Q: What does WC give for zinc-blende CdSe [F-43m] (remark: doubtful: it includes the strain energy of another functional's geometry)?
A: The energy difference ΔE with respect to the wurtzite phase is -0.46 meV atom⁻¹.